According to hybrid DFT (HSE06), NaLiHg2I6 (space group Cm) (remark: doubtful: it includes the strain energy of another functional's geometry) has an enthalpy of mixing ΔH_mix from the C2/m end members NaHgI3 and LiHgI3 of 2.809 meV per atom.